- Ni4In2RhSbO12 (R3), (0001) surface, slab: large: r²SCAN adsorption energy of OOH by r2SCAN 4.02 eV